DFT results

Formula	Symmetry	Case	Method	Remark	Result	observed
LiCo2GaSe4	I-42m, #121	-	SCAN+rVV10	-	electron effective mass m* 1.69 m_0	-
BaAl2O4	Ama2, #40	+1% biaxial strain in the (001) plane	GGA-PBEsol	-	lowest zone-center optical phonon frequency (negative if imaginary) 33.89 cm-1; relative permittivity ε_r (electronic contribution, averaged over directions) 3.084; zero-frequency electronic refractive index (directional average) 1.756	unstrained BaAl2O4 (P63): refractive index = 1.683 (at 589 nm)
CaIn2O4	Cmcm, #63	-	r²SCAN	-	average volume per atom 13 Å3/atom	-
Nb2CuCS2	P3m1, #156	-0.5% biaxial strain in the (11-20) plane	r²SCAN	without LO-TO splitting	top zone-centre optical mode 622 cm-1	-
Ga4Se3S5	P1, #1	-	PET-OMAD-S (machine-learned potential)	-	shear modulus (VRH average) 17.76 GPa; modulus of elasticity (Hill average) 43.42 GPa; maximum phonon frequency at Γ (simulation cell) 380.9 cm-1; energy of mixing ΔE_mix (reference states: GaSe2 and GaS2, both in space group P1) 1.144 meV/atom; Poisson's ratio (Hill) 0.222; longitudinal sound velocity v_l (polycrystalline) 3.454 km s⁻¹	-
Ta3Mo3Sb2	R32	-	HISS	-	calculated band gap 0.0 eV	-
MgTlSb	P4/nmm, #129	-	PET-OMAD-S (machine-learned potential)	without LO-TO splitting	top zone-centre optical mode 225 cm-1	-
Al3BP3Sb	Amm2, #38	-	GGA-PBEsol	-	bulk elastic modulus 87 GPa	-
MgZnO2	R-3m	-	revM06	-	calculated band gap 6.4 eV	Mg0.5Zn0.5O (alloy): band gap = 4.5 eV (film)
Sr4OSe3	R-3m, #166	-	SevenNet-l3i5 (machine-learned potential)	-	heat of formation -2.1 eV/atom	-
ThOHBr	R-3m	-	RS-DDH	-	calculated lowest direct band-gap energy E_dir 5.600 eV	-
Cs2KInCl6	Fm-3m, #225	-	HSE	-	calculated lowest direct band-gap energy E_dir 5.079 eV	-
Mo5Si	Cmmm	-	PET-OMat-S (machine-learned potential)	-	heat of formation -0.1 eV/atom	-
Ga4PAsSb2	Pmm2, #25	-	DFT-LDA	doubtful: it includes the strain energy of another functional's geometry	heat of formation -0.2 eV/atom	-
Al4Se3S3	P1, #1	-	SOGGA	-	m_h* (harmonic average over directions) 1.023 m_0; maximum phonon frequency at Γ (simulation cell) 438.1 cm-1; energy of mixing ΔE_mix (reference states: Al2Se3 and Al2S3, both in space group Cc) 5.941 meV/atom	-
beta-ZrSi	-	+3% biaxial strain in the (010) plane	MACE-MPA-0 (machine-learned potential)	-	E_strain 31.83 meV/atom; mean in-plane stress (negative in compression) 8.898 GPa	-